crystal  space group  case  theory  remark  result
ordered ZnSe0.25S0.75  P-43m  Er dopant on a Zn site, an ordered alloy  r²SCAN  -  erbium Bader net charge at a total defect charge of +1 1.92 e; erbium Bader net charge at a total defect charge of -1 1.81 e
a free-standing (-101) film of 8 cation layers cut from monoclinic (P21/c) HfO2  -  with 3 HCl taken up on each face per 35 Å² cell  r2SCAN+rVV10  not checked against measurements  average Bader charge of surface OH bonded to 2 cations -0.66 e; average M–OH bond length for surface OH coordinated to 3 cations 2.23 Å; average Bader charge of surface OH bonded to 3 cations -0.70 e
fluorinated monoclinic ZrO2(-111), with 18.0 F per nm²  -  band of the Zr-F stretch of F bonded to two Zr (mixed with the antisymmetric Zr-F stretch of F bonded to three Zr; the lower in wavenumber of 2 such; 3 modes per cell), 1.3 nm² cell  rev-vdW-DF2  -  mean internuclear distance r of the bonds taking part in the stretch 2.084 Å
reaction cyclo[C(CH3)N(CH3)SiH2N(CH3)]* → SiH2N(C(CH3)(NCH3))(CH3)* on Ni/Si-terminated NiSi(010) (axes b < a < c)  -  -  r2SCAN+rVV10//rev-vdW-DF2  the same calculation in rev-vdW-DF2 missed its lab check  activation energy (E_a) relative to the adsorbed reactant state 0.51 eV
clean GaN(10-10)  -  O atom (bonded to C, and to Ga of the surface) of intact adsorbed hexafluoroacetylacetone (enol), coverage 1.01 per nm²  PBEsol ΔSCF on r2SCAN+rVV10 geometries  not checked against measurements; at best metastable, as a reacted form is lower  O 1s XPS binding-energy shift relative to O bonded to C in gaseous 1,1,1,5,5,5-hexafluoro-2,4-pentanedione -1.76 eV
encounter complex for gas-phase conversion of Si(CH3)2(OCH3)2 and Al(CH3)3 into Si(CH3)3(OCH3) and Al(CH3O)(CH3)2 by ligand exchange  -  singlet  ωB97M-V//ωB97X-D3(BJ)  not checked against measurements  H_rel (298 K, separated reactants as zero) -83.7 kJ/mol
reactant complex of the gas-phase oxidative addition Rh(MeCp) + HBr → RhH(MeCp)Br  -  triplet  PBE0-D3(BJ)//ωB97X-D3(BJ)  not checked against measurements  H_rel (298 K, separated reactants as zero) -64.2 kJ/mol
amorphous In-Ga-O with In:Ga = 1:5  -  Ga atom (bonded to 5 O; 3.82 Å from the defect) at interstitial H (charge -1; as H on metal; nearest metals Ga at 1.5 Å, Ga at 2.3 Å, Ga at 2.9 Å, Ga at 3.3 Å and In at 3.4 Å)  r²SCAN  not checked against measurements; a learned potential made the glass; usually not the lowest form at this charge; without the cell's charged background, about 0.2 eV higher per unit of positive charge; with the core hole its sign may differ  initial-state Ga 1s core-level shift (CLS) from the mean Ga binding energy in the defect-free film -0.20 eV; defect-induced initial-state shift in the Ga 1s binding energy of the same atom 0.04 eV
amorphous InGaZnO4 with 6.9 OH per nm²  -  band of the W-O stretch of O bonded to Ga and W (mixed with the Ga-O stretch of O bonded to Ga and W; one mode per cell) at the reacting site before the step O-H* + O-WF5* → (O)2WF4* + HF (earlier: WF6 binds at O-H and loses F as HF), 1.2 nm² cell  rev-vdW-DF2  one small patch, and a learned potential made the glass  mean internuclear distance r of the bonds taking part in the stretch 1.808 Å
WN  Pm-3m  C trapped at a vacancy of N, C next to 4 W  r²SCAN  -  lowest of the three local vibrational mode energies of C (host atoms fixed) 51 meV; C vibrational energy ħω (middle of three modes, frozen host lattice) 100 meV; ħω_max of the three C modes (fixed host) 100 meV
Pt(CH3)2(CO)2* → Pt(CH2)(CH3)(CO)2* + H* step on PtSi(011) with Si termination, axes b < a < c, and 17.7 Pt per nm² preadsorbed  -  1.58 nm² cell  RPBE//rev-vdW-DF2  the surface itself rearranges; only an estimate, as no saddle converged; the clean surface's value is doubtful; it binds differently on the clean surface  change in transition-state energy from the clean surface, with both energies relative to the gas -0.81 eV
h-BN  P63/mmc  N on B's site next to a vacancy of B, at the measured lattice, charge +1, spin 1, about C2v symmetry, nucleus: N with 1 N at 1.36 Å and 2 B at 1.44 to 1.45 Å, 1.36 Å from the atom with the most spin, mean of 2 alike  DD-PBE0 on HSE06 geometries  -  ¹⁴N Fermi contact hyperfine constant -1.09 MHz; dipolar hyperfine coupling T of ¹⁴N (A∥ = A_iso + 2T) 2.61 MHz; C_Q(¹⁴N) 3.41 MHz; site spin magnetisation (Voronoi-cell integration) 0.092 electrons
cleavage of CH3OH* into CH3O* and H* on the (0001) face of ruthenium predosed with 3.1 Me-amd per square nanometre  -  1.59 nm² cell, Me-amd: N,N'-dimethylacetamidinate  RPBE//rev-vdW-DF2  the reactant is unbound in this method, so this means little  activation energy (E_a) relative to the adsorbed reactant state 1.73 eV
the reaction HCOOH* → CHOH* + O* on Mo(321) precovered with 1.8 acac per nm²  -  1.67 nm² cell, acac: acetylacetonate  r2SCAN+rVV10//rev-vdW-DF2  not checked against measurements; the layer has a lower arrangement that the search missed  surface reaction energy ΔE, each adsorbate in its own cell -1.18 eV
a-SiO2 surface at a coverage of 4.1 OH/nm²  -  band of the N-C stretch of CH2 bonded to C and N (mixed with the N-C stretch of CH3 bonded to N; C-C stretch of CH3 bonded to C; the 2nd highest in wavenumber of 3 such; one mode per cell) at the reacting site before the step O-H* + O-Hf(NEtMe)3* → (O)2Hf(NEtMe)2* + HNEtMe (earlier: Hf(NEtMe)4 binds at O-H and loses NEtMe as HNEtMe), 1.5 nm² cell  GGA-PBEsol  one small patch, and a learned potential made the glass  mean internuclear distance r of the bonds taking part in the stretch 1.451 Å
Mg-doped antipolar orthorhombic Pbca HfO2 with 6.25% Mg on the cation sites and 3.12% charge-compensating O vacancies on the O sites  -  clamped to the polar phase's (111) plane at -2% biaxial strain, in its own lowest orientation, one quasi-random Hf30Mg2O62 cell  GGA-PBEsol  not checked against measurements  shortest pseudocubic lattice parameter 4.974 Å; intermediate edge length of the pseudocubic cell 5.040 Å; longest pseudocubic lattice constant 5.156 Å